Relaxed structures from a DFT study of Cu on Si's site at the threading edge (a-type) dislocation in SiC (P63mc)

They can include metastable forms and reference structures, such as a clean host or a free molecule. Learned potentials proposed many of the starting structures, and made any amorphous part.

The defect in the perfect supercell (C240CuSi239, charge -3), relaxed in r2SCAN:
480
Lattice="15.3883 -15.992 0 15.3883 15.992 0 0 0 10.0766" pbc="T T T"
Cu 15.386 15.991 0.068
C 13.849 -13.324 1.885
C 16.928 -13.324 1.885
C 12.31 -10.654 1.887
C 15.388 -10.658 1.883
C 18.467 -10.654 1.887
C 7.696 -7.996 1.887
C 10.772 -7.992 1.887
C 13.85 -7.993 1.886
C 16.927 -7.993 1.886
C 20.005 -7.992 1.887
C 6.158 -5.332 1.886
C 9.234 -5.329 1.887
C 12.311 -5.329 1.887
C 15.388 -5.328 1.887
C 18.465 -5.329 1.887
C 21.543 -5.329 1.887
C 24.619 -5.332 1.886
C 4.618 -2.666 1.883
C 7.696 -2.665 1.887
C 10.773 -2.664 1.887
C 13.85 -2.664 1.887
C 16.927 -2.664 1.887
C 20.004 -2.664 1.887
C 23.081 -2.665 1.886
C 26.159 -2.666 1.883
C 3.08 -0.001 1.885
C 6.161 -0.002 1.888
C 9.236 0 1.888
C 12.312 0.001 1.888
C 15.388 0.001 1.888
C 18.465 0.001 1.888
C 21.541 0 1.888
C 24.616 -0.002 1.887
C 27.697 0 1.885
C 4.615 2.665 1.887
C 7.694 2.664 1.888
C 10.772 2.665 1.888
C 13.85 2.666 1.888
C 16.927 2.666 1.888
C 20.005 2.665 1.888
C 23.083 2.664 1.887
C 26.161 2.665 1.887
C 6.154 5.331 1.887
C 9.231 5.329 1.888
C 12.31 5.33 1.888
C 15.388 5.331 1.888
C 18.467 5.33 1.888
C 21.546 5.329 1.888
C 24.623 5.331 1.887
C 7.692 7.996 1.887
C 10.769 7.993 1.888
C 13.849 7.996 1.887
C 16.928 7.996 1.887
C 20.008 7.993 1.888
C 12.306 10.657 1.887
C 15.388 10.661 1.887
C 18.471 10.657 1.887
C 13.848 13.325 1.885
C 16.929 13.325 1.885
C 0.001 0 2.065
Si 15.388 -14.249 2.513
Si 13.852 -11.566 2.51
Si 16.925 -11.567 2.51
Si 9.236 -8.887 2.517
Si 12.312 -8.889 2.518
Si 15.388 -8.894 2.515
Si 18.465 -8.889 2.518
Si 21.541 -8.887 2.518
Si 7.692 -6.218 2.517
Si 10.771 -6.22 2.518
Si 13.85 -6.223 2.517
Si 16.927 -6.223 2.517
Si 20.006 -6.22 2.518
Si 23.085 -6.218 2.517
Si 9.229 -3.552 2.518
Si 12.309 -3.554 2.518
Si 15.388 -3.555 2.518
Si 18.468 -3.554 2.518
Si 21.548 -3.552 2.517
Si 6.147 -3.549 2.515
Si 24.63 -3.549 2.515
Si 1.509 -0.871 2.513
Si 4.6 -0.882 2.51
Si 7.688 -0.887 2.518
Si 10.769 -0.888 2.518
Si 13.849 -0.888 2.518
Si 16.928 -0.888 2.518
Si 20.008 -0.888 2.518
Si 23.089 -0.887 2.518
Si 26.177 -0.882 2.51
Si 29.268 -0.871 2.513
Si 3.06 1.767 2.513
Si 6.144 1.774 2.516
Si 9.227 1.777 2.518
Si 12.309 1.778 2.518
Si 15.388 1.779 2.518
Si 18.468 1.778 2.518
Si 21.549 1.777 2.518
Si 24.633 1.774 2.516
Si 27.717 1.767 2.513
Si 4.608 4.435 2.516
Si 7.688 4.44 2.518
Si 10.769 4.444 2.518
Si 13.849 4.446 2.518
Si 16.928 4.446 2.518
Si 20.008 4.444 2.518
Si 23.089 4.44 2.517
Si 26.169 4.435 2.516
Si 9.232 7.108 2.518
Si 12.311 7.112 2.518
Si 15.388 7.114 2.517
Si 18.466 7.112 2.518
Si 21.545 7.108 2.518
Si 10.775 9.777 2.518
Si 13.852 9.784 2.516
Si 16.925 9.784 2.516
Si 20.002 9.777 2.518
Si 12.325 12.449 2.51
Si 18.452 12.449 2.51
Si 15.389 12.458 2.513
C 15.388 -14.19 4.426
C 13.848 -11.541 4.406
C 16.928 -11.541 4.406
C 9.235 -8.885 4.413
C 12.31 -8.88 4.413
C 15.388 -8.88 4.41
C 18.466 -8.88 4.413
C 21.542 -8.885 4.413
C 7.697 -6.22 4.412
C 10.773 -6.217 4.413
C 13.85 -6.216 4.412
C 16.927 -6.216 4.412
C 20.004 -6.217 4.413
C 23.08 -6.22 4.412
C 6.159 -3.556 4.411
C 9.235 -3.553 4.412
C 12.312 -3.552 4.413
C 15.388 -3.552 4.413
C 18.465 -3.552 4.413
C 21.541 -3.553 4.412
C 24.617 -3.556 4.41
C 1.561 -0.902 4.427
C 4.625 -0.892 4.406
C 7.698 -0.889 4.413
C 10.774 -0.888 4.413
C 13.85 -0.887 4.413
C 16.927 -0.887 4.413
C 20.003 -0.888 4.413
C 23.078 -0.889 4.413
C 26.152 -0.892 4.406
C 29.216 -0.902 4.427
C 3.074 1.775 4.413
C 6.154 1.776 4.413
C 9.232 1.777 4.413
C 12.311 1.778 4.413
C 15.388 1.778 4.413
C 18.466 1.778 4.413
C 21.544 1.777 4.413
C 24.623 1.776 4.413
C 27.703 1.775 4.413
C 4.614 4.441 4.413
C 7.692 4.441 4.413
C 10.771 4.442 4.413
C 13.849 4.443 4.413
C 16.927 4.443 4.413
C 20.006 4.442 4.413
C 23.085 4.441 4.413
C 26.162 4.442 4.413
C 9.23 7.106 4.413
C 12.31 7.108 4.413
C 15.388 7.108 4.413
C 18.467 7.108 4.413
C 21.546 7.106 4.413
C 10.768 9.769 4.413
C 13.849 9.774 4.413
C 16.928 9.774 4.413
C 20.009 9.77 4.413
C 12.304 12.432 4.406
C 15.388 12.441 4.413
C 18.473 12.432 4.406
Si 13.862 -13.327 5.043
Si 16.915 -13.327 5.043
Si 12.318 -10.666 5.037
Si 15.388 -10.668 5.034
Si 18.459 -10.666 5.037
Si 7.698 -7.997 5.036
Si 10.775 -7.998 5.036
Si 13.851 -7.999 5.036
Si 16.926 -7.999 5.036
Si 20.002 -7.998 5.036
Si 6.155 -5.328 5.036
Si 9.233 -5.33 5.036
Si 12.311 -5.331 5.036
Si 15.388 -5.332 5.036
Si 18.466 -5.332 5.036
Si 21.544 -5.33 5.036
Si 24.622 -5.328 5.036
Si 4.611 -2.662 5.034
Si 7.69 -2.665 5.036
Si 10.77 -2.665 5.036
Si 13.849 -2.665 5.036
Si 16.928 -2.665 5.036
Si 20.007 -2.665 5.036
Si 23.086 -2.665 5.036
Si 26.166 -2.662 5.034
Si 0 0 5.026
Si 3.071 -0.01 5.043
Si 6.146 -0.003 5.037
Si 9.229 -0.001 5.037
Si 12.309 0.001 5.037
Si 15.388 0.001 5.037
Si 18.468 0.001 5.037
Si 21.548 -0.001 5.037
Si 24.63 -0.003 5.037
Si 27.706 -0.01 5.043
Si 4.6 2.657 5.04
Si 7.684 2.662 5.037
Si 10.767 2.666 5.037
Si 13.848 2.668 5.037
Si 16.928 2.668 5.037
Si 20.009 2.666 5.037
Si 23.093 2.662 5.037
Si 26.176 2.657 5.04
Si 6.146 5.326 5.037
Si 9.227 5.33 5.037
Si 12.308 5.334 5.037
Si 15.388 5.336 5.037
Si 18.468 5.335 5.037
Si 21.55 5.33 5.037
Si 24.63 5.326 5.037
Si 7.691 7.995 5.036
Si 10.769 7.999 5.037
Si 13.849 8.005 5.037
Si 16.927 8.005 5.037
Si 20.007 7.999 5.037
Si 12.311 10.669 5.037
Si 15.388 10.679 5.04
Si 18.466 10.669 5.037
Si 13.844 13.337 5.043
Si 16.933 13.337 5.043
C 13.849 -13.315 6.915
C 16.927 -13.316 6.915
C 12.31 -10.658 6.924
C 15.388 -10.656 6.922
C 18.467 -10.658 6.925
C 7.696 -7.997 6.925
C 10.772 -7.993 6.925
C 13.849 -7.992 6.925
C 16.927 -7.992 6.925
C 20.005 -7.993 6.925
C 6.158 -5.332 6.925
C 9.234 -5.33 6.925
C 12.311 -5.328 6.925
C 15.388 -5.328 6.925
C 18.466 -5.328 6.925
C 21.543 -5.33 6.925
C 24.619 -5.332 6.925
C 4.621 -2.668 6.923
C 7.697 -2.665 6.925
C 10.773 -2.664 6.925
C 13.85 -2.664 6.925
C 16.927 -2.664 6.925
C 20.003 -2.664 6.925
C 23.08 -2.666 6.925
C 26.156 -2.668 6.923
C 0 0 6.912
C 3.087 -0.005 6.915
C 6.158 0 6.925
C 9.235 0 6.925
C 12.312 0.001 6.926
C 15.388 0.001 6.926
C 18.465 0.001 6.926
C 21.541 0 6.925
C 24.619 0 6.925
C 27.689 -0.005 6.915
C 4.614 2.664 6.928
C 7.693 2.665 6.926
C 10.772 2.666 6.926
C 13.85 2.666 6.926
C 16.927 2.666 6.926
C 20.005 2.666 6.926
C 23.084 2.665 6.926
C 26.163 2.664 6.928
C 6.154 5.33 6.926
C 9.231 5.329 6.926
C 12.31 5.331 6.926
C 15.388 5.331 6.926
C 18.466 5.331 6.926
C 21.545 5.329 6.925
C 24.623 5.33 6.926
C 7.692 7.995 6.925
C 10.77 7.993 6.925
C 13.849 7.996 6.926
C 16.928 7.996 6.926
C 20.007 7.993 6.925
C 12.309 10.658 6.925
C 15.388 10.663 6.928
C 18.468 10.658 6.925
C 13.84 13.32 6.915
C 16.936 13.32 6.915
Si 15.388 -12.451 7.557
Si 12.325 -12.447 7.57
Si 18.452 -12.447 7.571
Si 10.778 -9.776 7.557
Si 13.852 -9.779 7.556
Si 16.925 -9.78 7.556
Si 19.999 -9.776 7.557
Si 9.234 -7.107 7.556
Si 12.312 -7.11 7.556
Si 15.388 -7.111 7.556
Si 18.465 -7.11 7.556
Si 21.542 -7.108 7.556
Si 4.612 -4.437 7.556
Si 7.691 -4.44 7.556
Si 10.771 -4.442 7.556
Si 13.849 -4.443 7.556
Si 16.927 -4.443 7.556
Si 20.006 -4.442 7.556
Si 23.085 -4.44 7.556
Si 26.164 -4.437 7.556
Si 3.066 -1.77 7.557
Si 6.148 -1.775 7.556
Si 9.229 -1.777 7.556
Si 12.309 -1.777 7.556
Si 15.388 -1.777 7.556
Si 18.467 -1.777 7.556
Si 21.547 -1.777 7.556
Si 24.629 -1.775 7.556
Si 27.711 -1.77 7.557
Si 1.536 0.887 7.586
Si 4.601 0.881 7.571
Si 7.687 0.886 7.558
Si 10.769 0.888 7.557
Si 13.849 0.89 7.556
Si 16.928 0.89 7.556
Si 20.008 0.888 7.557
Si 23.09 0.886 7.558
Si 26.176 0.882 7.57
Si 29.241 0.887 7.585
Si 6.143 3.548 7.559
Si 24.633 3.548 7.559
Si 9.226 3.552 7.557
Si 12.308 3.556 7.557
Si 15.388 3.557 7.556
Si 18.468 3.556 7.556
Si 21.55 3.552 7.557
Si 7.689 6.217 7.557
Si 10.768 6.22 7.557
Si 13.849 6.225 7.557
Si 16.928 6.225 7.557
Si 20.008 6.22 7.557
Si 23.088 6.217 7.556
Si 9.232 8.886 7.556
Si 12.309 8.891 7.557
Si 15.388 8.897 7.559
Si 18.467 8.891 7.558
Si 21.544 8.886 7.556
Si 13.85 11.566 7.57
Si 16.926 11.566 7.57
Si 15.388 14.218 7.585
C 15.388 -12.433 9.446
C 3.081 -1.779 9.446
C 27.695 -1.779 9.446
C 1.664 0.961 9.39
C 29.112 0.962 9.39
C 15.388 14.069 9.389
C 12.301 -12.408 9.458
C 18.476 -12.408 9.458
C 10.766 -9.759 9.451
C 13.849 -9.766 9.45
C 16.928 -9.766 9.45
C 20.011 -9.76 9.451
C 9.232 -7.102 9.451
C 12.31 -7.104 9.451
C 15.388 -7.103 9.451
C 18.466 -7.104 9.451
C 21.545 -7.103 9.451
C 4.621 -4.446 9.45
C 7.696 -4.442 9.451
C 10.773 -4.44 9.451
C 13.85 -4.44 9.451
C 16.927 -4.44 9.451
C 20.004 -4.44 9.451
C 23.081 -4.442 9.451
C 26.156 -4.446 9.45
C 6.16 -1.778 9.45
C 9.236 -1.777 9.451
C 12.312 -1.776 9.451
C 15.388 -1.776 9.451
C 18.465 -1.776 9.451
C 21.541 -1.777 9.451
C 24.616 -1.779 9.45
C 4.647 0.883 9.458
C 7.708 0.888 9.451
C 10.777 0.888 9.451
C 13.851 0.889 9.451
C 16.926 0.889 9.451
C 19.999 0.888 9.451
C 23.069 0.888 9.451
C 26.13 0.883 9.458
C 6.158 3.555 9.453
C 9.234 3.552 9.452
C 12.311 3.553 9.452
C 15.388 3.553 9.452
C 18.465 3.553 9.451
C 21.543 3.552 9.451
C 24.619 3.555 9.452
C 7.694 6.22 9.451
C 10.769 6.214 9.451
C 13.849 6.217 9.452
C 16.928 6.217 9.452
C 20.008 6.214 9.451
C 23.082 6.22 9.451
C 9.231 8.883 9.451
C 12.303 8.871 9.451
C 15.388 8.88 9.452
C 18.474 8.871 9.451
C 21.546 8.883 9.451
C 13.829 11.525 9.458
C 16.948 11.525 9.458
Si 13.855 -13.369 10.061
Si 16.922 -13.369 10.061
Si 12.307 -10.661 10.074
Si 15.388 -10.68 10.069
Si 18.469 -10.661 10.074
Si 7.694 -7.996 10.074
Si 10.77 -7.994 10.074
Si 13.85 -8.002 10.073
Si 16.927 -8.001 10.073
Si 20.007 -7.994 10.074
Si 6.15 -5.327 10.073
Si 9.229 -5.328 10.074
Si 12.31 -5.332 10.074
Si 15.388 -5.333 10.074
Si 18.467 -5.332 10.074
Si 21.547 -5.329 10.074
Si 24.626 -5.327 10.073
Si 4.599 -2.656 10.07
Si 7.687 -2.662 10.074
Si 10.769 -2.665 10.074
Si 13.849 -2.666 10.075
Si 16.928 -2.666 10.075
Si 20.007 -2.665 10.074
Si 23.089 -2.662 10.073
Si 26.177 -2.656 10.069
Si 3.038 0.017 10.061
Si 6.156 0.003 10.074
Si 9.233 0.001 10.075
Si 12.311 0.001 10.075
Si 15.388 0.001 10.075
Si 18.466 0.001 10.075
Si 21.543 0.001 10.074
Si 24.621 0.003 10.074
Si 27.739 0.017 10.061
Si 4.602 2.658 10.071
Si 7.688 2.663 10.074
Si 10.769 2.666 10.075
Si 13.849 2.667 10.075
Si 16.928 2.667 10.075
Si 20.007 2.666 10.074
Si 23.088 2.663 10.074
Si 26.175 2.658 10.071
Si 6.151 5.328 10.074
Si 9.23 5.329 10.074
Si 12.31 5.333 10.074
Si 15.388 5.334 10.074
Si 18.467 5.333 10.074
Si 21.547 5.329 10.074
Si 24.626 5.328 10.074
Si 7.694 7.996 10.074
Si 10.771 7.994 10.074
Si 13.85 8.001 10.074
Si 16.927 8.001 10.074
Si 20.006 7.994 10.074
Si 12.312 10.658 10.074
Si 15.388 10.677 10.071
Si 18.465 10.658 10.074
Si 13.884 13.352 10.061
Si 16.893 13.352 10.061

The defect in the perfect supercell (C240CuSi239, charge +1, net moment 2 μB), relaxed in r2SCAN:
480
Lattice="15.3883 -15.992 0 15.3883 15.992 0 0 0 10.0766" pbc="T T T"
Cu 15.387 -15.977 0.019
Si 13.854 -13.315 0.01
Si 16.919 -13.316 0.011
Si 12.311 -10.655 0.001
Si 15.388 -10.655 -0.001
Si 18.464 -10.656 0.002
Si 10.773 -7.995 -0.001
Si 20.003 -7.995 -0.001
Si 3.102 -0.01 0.008
Si 6.171 -0.004 0
Si 24.605 -0.004 0
Si 27.674 -0.009 0.009
Si 4.623 2.664 0
Si 26.153 2.665 0
Si 6.157 5.33 -0.001
Si 24.619 5.331 -0.001
Si 10.769 7.997 -0.001
Si 13.849 7.998 -0.001
Si 16.927 7.998 -0.001
Si 20.007 7.997 -0.001
Si 12.3 10.663 0.002
Si 15.389 10.665 0.001
Si 18.477 10.662 0.001
Si 13.826 13.338 0.013
Si 16.952 13.336 0.012
C 13.847 -13.325 1.891
C 16.929 -13.325 1.891
C 12.309 -10.661 1.887
C 15.388 -10.663 1.887
C 18.467 -10.662 1.887
C 7.694 -7.997 1.887
C 10.772 -7.997 1.887
C 13.849 -7.997 1.887
C 16.927 -7.997 1.887
C 20.005 -7.997 1.887
C 6.157 -5.332 1.887
C 9.235 -5.332 1.887
C 12.311 -5.332 1.887
C 15.388 -5.332 1.887
C 18.465 -5.332 1.887
C 21.542 -5.332 1.887
C 24.619 -5.331 1.887
C 4.621 -2.666 1.886
C 7.698 -2.666 1.887
C 10.774 -2.666 1.887
C 13.85 -2.666 1.887
C 16.926 -2.666 1.887
C 20.002 -2.666 1.887
C 23.078 -2.666 1.887
C 26.155 -2.666 1.887
C 3.087 -0.001 1.89
C 6.162 -0.001 1.887
C 9.236 0 1.887
C 12.312 0 1.887
C 15.388 0 1.887
C 18.464 0 1.887
C 21.54 0 1.887
C 24.614 -0.001 1.887
C 27.689 -0.001 1.89
C 4.619 2.664 1.887
C 7.696 2.665 1.887
C 10.773 2.666 1.887
C 13.85 2.666 1.887
C 16.926 2.666 1.887
C 20.003 2.666 1.887
C 23.08 2.665 1.887
C 26.157 2.665 1.887
C 6.156 5.33 1.887
C 9.234 5.331 1.887
C 12.311 5.332 1.887
C 15.388 5.332 1.887
C 18.465 5.332 1.887
C 21.542 5.331 1.887
C 24.62 5.33 1.887
C 7.694 7.995 1.887
C 10.772 7.997 1.887
C 13.849 7.998 1.887
C 16.927 7.998 1.887
C 20.005 7.997 1.887
C 12.309 10.662 1.887
C 15.388 10.665 1.887
C 18.468 10.662 1.887
C 13.845 13.327 1.891
C 16.932 13.327 1.891
C 15.388 15.989 2.004
Si 15.387 -14.195 2.523
Si 13.846 -11.543 2.521
Si 16.929 -11.543 2.521
Si 9.232 -8.884 2.518
Si 12.309 -8.882 2.519
Si 15.388 -8.882 2.519
Si 18.466 -8.882 2.519
Si 21.544 -8.885 2.518
Si 7.697 -6.22 2.518
Si 10.773 -6.219 2.518
Si 13.85 -6.218 2.519
Si 16.926 -6.218 2.519
Si 20.003 -6.219 2.519
Si 23.079 -6.22 2.519
Si 6.162 -3.556 2.518
Si 9.237 -3.555 2.518
Si 12.312 -3.554 2.518
Si 15.388 -3.554 2.518
Si 18.464 -3.554 2.518
Si 21.539 -3.555 2.519
Si 24.614 -3.556 2.519
Si 1.558 -0.893 2.523
Si 4.629 -0.891 2.519
Si 7.702 -0.89 2.519
Si 10.776 -0.889 2.518
Si 13.851 -0.889 2.518
Si 16.926 -0.889 2.518
Si 20.001 -0.889 2.518
Si 23.075 -0.89 2.519
Si 26.147 -0.891 2.52
Si 29.218 -0.893 2.523
Si 3.084 1.778 2.519
Si 6.161 1.777 2.518
Si 9.237 1.777 2.518
Si 12.312 1.777 2.518
Si 15.388 1.777 2.518
Si 18.464 1.777 2.518
Si 21.539 1.777 2.518
Si 24.615 1.777 2.518
Si 27.691 1.778 2.519
Si 4.62 4.443 2.518
Si 7.696 4.442 2.518
Si 10.773 4.442 2.518
Si 13.85 4.442 2.518
Si 16.926 4.442 2.518
Si 20.003 4.442 2.518
Si 23.08 4.442 2.518
Si 26.156 4.443 2.518
Si 9.232 7.107 2.518
Si 12.31 7.107 2.518
Si 15.388 7.108 2.518
Si 18.466 7.107 2.518
Si 21.544 7.107 2.518
Si 10.768 9.771 2.519
Si 13.848 9.772 2.518
Si 16.928 9.772 2.518
Si 20.009 9.771 2.519
Si 12.302 12.435 2.52
Si 15.388 12.438 2.518
Si 18.475 12.435 2.52
C 15.388 -14.208 4.42
C 13.848 -11.548 4.413
C 16.928 -11.548 4.413
C 9.233 -8.885 4.413
C 12.31 -8.885 4.413
C 15.388 -8.885 4.413
C 18.466 -8.885 4.413
C 21.544 -8.885 4.413
C 7.696 -6.22 4.412
C 10.773 -6.22 4.413
C 13.85 -6.221 4.413
C 16.927 -6.221 4.413
C 20.004 -6.22 4.413
C 23.081 -6.22 4.413
C 6.159 -3.555 4.412
C 9.236 -3.555 4.412
C 12.312 -3.555 4.412
C 15.388 -3.555 4.413
C 18.465 -3.555 4.413
C 21.541 -3.555 4.413
C 24.617 -3.555 4.413
C 1.546 -0.89 4.42
C 4.623 -0.89 4.411
C 7.698 -0.89 4.412
C 10.774 -0.889 4.412
C 13.85 -0.889 4.412
C 16.926 -0.889 4.413
C 20.002 -0.889 4.413
C 23.078 -0.89 4.413
C 26.153 -0.89 4.412
C 29.229 -0.89 4.421
C 3.08 1.776 4.412
C 6.158 1.776 4.412
C 9.235 1.776 4.412
C 12.312 1.777 4.412
C 15.388 1.777 4.412
C 18.465 1.777 4.413
C 21.541 1.777 4.413
C 24.618 1.776 4.412
C 27.696 1.777 4.412
C 4.618 4.441 4.413
C 7.695 4.442 4.412
C 10.773 4.443 4.412
C 13.85 4.443 4.412
C 16.926 4.443 4.412
C 20.004 4.443 4.413
C 23.081 4.442 4.413
C 26.159 4.442 4.413
C 9.233 7.108 4.413
C 12.311 7.109 4.412
C 15.388 7.109 4.412
C 18.465 7.108 4.412
C 21.543 7.108 4.412
C 10.77 9.773 4.413
C 13.849 9.775 4.412
C 16.928 9.775 4.412
C 20.006 9.773 4.412
C 12.306 12.437 4.412
C 15.388 12.441 4.411
C 18.471 12.437 4.412
Si 13.844 -13.322 5.033
Si 16.932 -13.323 5.033
Si 12.307 -10.66 5.037
Si 15.388 -10.66 5.037
Si 18.469 -10.66 5.037
Si 7.694 -7.997 5.036
Si 10.771 -7.996 5.037
Si 13.849 -7.996 5.037
Si 16.927 -7.996 5.037
Si 20.006 -7.996 5.037
Si 6.158 -5.332 5.036
Si 9.235 -5.332 5.037
Si 12.311 -5.331 5.037
Si 15.388 -5.331 5.037
Si 18.465 -5.331 5.037
Si 21.542 -5.332 5.037
Si 24.618 -5.332 5.037
Si 4.623 -2.668 5.036
Si 7.699 -2.667 5.036
Si 10.774 -2.666 5.037
Si 13.85 -2.666 5.037
Si 16.926 -2.666 5.037
Si 20.002 -2.666 5.037
Si 23.077 -2.666 5.037
Si 26.153 -2.667 5.036
Si 0 0 5.023
Si 3.089 -0.001 5.032
Si 6.163 -0.001 5.036
Si 9.238 0 5.036
Si 12.313 0 5.037
Si 15.388 0 5.037
Si 18.463 0 5.037
Si 21.539 0 5.037
Si 24.613 0 5.036
Si 27.688 -0.001 5.033
Si 4.622 2.666 5.036
Si 7.698 2.665 5.036
Si 10.774 2.665 5.036
Si 13.85 2.665 5.036
Si 16.926 2.665 5.036
Si 20.002 2.665 5.037
Si 23.078 2.666 5.036
Si 26.154 2.666 5.036
Si 6.158 5.331 5.036
Si 9.235 5.33 5.036
Si 12.312 5.33 5.036
Si 15.388 5.33 5.036
Si 18.465 5.33 5.036
Si 21.541 5.33 5.036
Si 24.618 5.331 5.036
Si 7.694 7.995 5.037
Si 10.772 7.995 5.036
Si 13.849 7.995 5.036
Si 16.927 7.995 5.036
Si 20.005 7.995 5.036
Si 12.308 10.659 5.036
Si 15.388 10.66 5.034
Si 18.468 10.659 5.035
Si 13.844 13.323 5.031
Si 16.932 13.322 5.03
C 15.388 -15.989 6.922
C 13.848 -13.324 6.921
C 16.927 -13.324 6.921
C 12.31 -10.663 6.926
C 15.388 -10.663 6.926
C 18.466 -10.663 6.926
C 7.694 -7.997 6.925
C 10.772 -7.997 6.925
C 13.849 -7.998 6.925
C 16.927 -7.998 6.926
C 20.004 -7.998 6.926
C 6.157 -5.332 6.925
C 9.235 -5.332 6.925
C 12.311 -5.332 6.925
C 15.388 -5.332 6.925
C 18.465 -5.332 6.925
C 21.542 -5.332 6.925
C 24.619 -5.331 6.925
C 4.622 -2.667 6.924
C 7.698 -2.667 6.925
C 10.774 -2.666 6.925
C 13.85 -2.666 6.925
C 16.926 -2.666 6.925
C 20.002 -2.666 6.925
C 23.079 -2.666 6.925
C 26.155 -2.667 6.924
C 3.087 -0.005 6.918
C 6.16 -0.001 6.924
C 9.236 -0.001 6.925
C 12.312 0 6.925
C 15.388 0 6.925
C 18.464 0 6.925
C 21.54 -0.001 6.925
C 24.616 -0.001 6.925
C 27.689 -0.004 6.918
C 4.619 2.664 6.925
C 7.696 2.665 6.925
C 10.773 2.666 6.925
C 13.85 2.666 6.925
C 16.926 2.666 6.925
C 20.003 2.666 6.925
C 23.08 2.665 6.925
C 26.157 2.664 6.925
C 6.156 5.33 6.925
C 9.234 5.331 6.925
C 12.311 5.332 6.925
C 15.388 5.332 6.925
C 18.465 5.332 6.925
C 21.542 5.331 6.925
C 24.62 5.33 6.925
C 7.694 7.995 6.925
C 10.772 7.997 6.925
C 13.85 7.998 6.925
C 16.927 7.998 6.925
C 20.005 7.997 6.925
C 12.309 10.663 6.925
C 15.388 10.664 6.924
C 18.468 10.662 6.925
C 13.843 13.326 6.919
C 16.934 13.326 6.919
Si 1.551 0.885 7.54
Si 29.225 0.886 7.541
Si 15.389 14.208 7.533
Si 12.305 -12.439 7.554
Si 15.388 -12.439 7.554
Si 18.47 -12.44 7.554
Si 10.769 -9.773 7.556
Si 13.848 -9.773 7.556
Si 16.928 -9.773 7.556
Si 20.007 -9.774 7.556
Si 9.233 -7.108 7.556
Si 12.31 -7.108 7.556
Si 15.388 -7.108 7.556
Si 18.466 -7.108 7.557
Si 21.543 -7.109 7.556
Si 4.621 -4.445 7.555
Si 7.697 -4.443 7.556
Si 10.774 -4.443 7.556
Si 13.85 -4.442 7.556
Si 16.926 -4.442 7.556
Si 20.003 -4.443 7.556
Si 23.079 -4.443 7.556
Si 26.156 -4.444 7.555
Si 3.086 -1.78 7.551
Si 6.162 -1.778 7.555
Si 9.237 -1.777 7.556
Si 12.312 -1.777 7.556
Si 15.388 -1.777 7.556
Si 18.464 -1.777 7.556
Si 21.539 -1.777 7.556
Si 24.614 -1.778 7.556
Si 27.691 -1.779 7.551
Si 4.625 0.888 7.554
Si 7.7 0.888 7.556
Si 10.775 0.889 7.556
Si 13.85 0.889 7.556
Si 16.926 0.889 7.556
Si 20.001 0.889 7.556
Si 23.076 0.889 7.556
Si 26.151 0.888 7.555
Si 6.159 3.554 7.556
Si 9.236 3.554 7.556
Si 12.312 3.554 7.556
Si 15.388 3.554 7.556
Si 18.464 3.554 7.556
Si 21.54 3.554 7.556
Si 24.617 3.554 7.556
Si 7.696 6.219 7.556
Si 10.773 6.219 7.556
Si 13.85 6.219 7.556
Si 16.926 6.219 7.556
Si 20.003 6.219 7.556
Si 23.08 6.219 7.556
Si 9.232 8.883 7.556
Si 12.31 8.884 7.555
Si 15.388 8.884 7.554
Si 18.466 8.883 7.555
Si 21.544 8.883 7.556
Si 13.849 11.548 7.552
Si 16.928 11.548 7.552
C 12.306 -12.439 9.45
C 15.387 -12.438 9.45
C 18.469 -12.441 9.449
C 4.622 -4.443 9.45
C 3.091 -1.779 9.447
C 6.163 -1.778 9.45
C 27.686 -1.778 9.447
C 1.635 0.922 9.411
C 4.634 0.887 9.45
C 7.701 0.889 9.45
C 26.142 0.888 9.45
C 29.14 0.924 9.412
C 12.312 8.889 9.45
C 15.388 8.89 9.45
C 18.465 8.888 9.45
C 13.85 11.553 9.448
C 16.928 11.552 9.448
C 15.39 14.13 9.411
C 10.771 -9.775 9.45
C 13.849 -9.774 9.451
C 16.927 -9.774 9.451
C 20.005 -9.776 9.45
C 9.234 -7.109 9.451
C 12.311 -7.109 9.451
C 15.388 -7.109 9.451
C 18.465 -7.109 9.451
C 21.542 -7.11 9.451
C 7.697 -4.444 9.45
C 10.773 -4.443 9.451
C 13.85 -4.443 9.451
C 16.926 -4.443 9.451
C 20.003 -4.443 9.451
C 23.079 -4.444 9.451
C 26.155 -4.443 9.45
C 9.237 -1.777 9.45
C 12.312 -1.777 9.451
C 15.388 -1.777 9.451
C 18.464 -1.777 9.451
C 21.539 -1.777 9.451
C 24.613 -1.778 9.45
C 10.775 0.89 9.451
C 13.85 0.89 9.451
C 16.926 0.89 9.451
C 20.001 0.889 9.451
C 23.075 0.889 9.45
C 6.157 3.553 9.45
C 9.235 3.555 9.45
C 12.312 3.556 9.451
C 15.388 3.556 9.451
C 18.464 3.556 9.451
C 21.541 3.555 9.451
C 24.618 3.554 9.45
C 7.694 6.219 9.451
C 10.773 6.222 9.45
C 13.85 6.223 9.45
C 16.926 6.223 9.45
C 20.003 6.221 9.45
C 23.082 6.219 9.451
C 9.232 8.884 9.451
C 21.545 8.884 9.45
Si 7.695 -7.997 10.075
Si 13.849 -7.993 10.075
Si 16.927 -7.994 10.075
Si 6.162 -5.333 10.075
Si 9.237 -5.332 10.075
Si 12.312 -5.33 10.075
Si 15.388 -5.33 10.075
Si 18.464 -5.33 10.075
Si 21.54 -5.332 10.075
Si 24.615 -5.333 10.075
Si 4.631 -2.67 10.075
Si 7.702 -2.667 10.075
Si 10.775 -2.666 10.075
Si 13.85 -2.665 10.075
Si 16.926 -2.665 10.075
Si 20.001 -2.666 10.075
Si 23.074 -2.667 10.075
Si 26.145 -2.669 10.075
Si 9.24 -0.001 10.075
Si 12.313 0.001 10.075
Si 15.388 0.001 10.075
Si 18.463 0 10.075
Si 21.536 -0.001 10.075
Si 7.699 2.666 10.075
Si 10.774 2.666 10.075
Si 13.85 2.666 10.075
Si 16.926 2.666 10.075
Si 20.002 2.666 10.075
Si 23.077 2.666 10.075
Si 9.234 5.332 10.075
Si 12.311 5.332 10.075
Si 15.388 5.332 10.075
Si 18.465 5.332 10.075
Si 21.542 5.331 10.075
Si 7.692 7.995 10.075
